Computed values

Crystal, Symmetry, System, Functional, E_form [eV atom⁻¹]
In2AsS, "P4/mmm, tetragonal", -, r2SCANh, -0.44
Sm2(CN2)3, "C2/m, monoclinic", -, r2SCAN, -0.91
AlSi28C3, "I-43m, cubic", -, r2SCAN, 0.15
Mg3BeCr8F48, "P-1, triclinic", -, r2SCAN+U+rVV10, -2.57
V3GaN, Cmcm, no spin, r2SCAN, -0.77
CaRhCu, "Pnma, orthorhombic", -, r2SCAN+rVV10, -0.14
elemental mercury, "Pm-3m, cubic", -, r2SCAN, 0.00
NiPdSi2, "Pmc21, orthorhombic", -, r2SCAN, -0.48
CaFeP2O7, "P-1, triclinic", -, r2SCAN+U, -2.67
Ga2GeTe, "I-42d, tetragonal", -, HSE06+D3, -0.21
Zn8PdSc15O32, C2/m, -, r2SCAN, -3.03
Au6InAl2, "C2/c, monoclinic", -, r2SCAN, -0.26
Zr5Sb4, P63/mcm, -, r2SCAN+rVV10, -0.81
Li7Mg5, "C2/m, monoclinic", -, r2SCAN+rVV10, -0.04
NaNiAsO4, "R-3, rhombohedral", -, PBEsol, -1.30
Li17Ag3Sn6, "P31m, trigonal", -, r2SCAN+rVV10, -0.38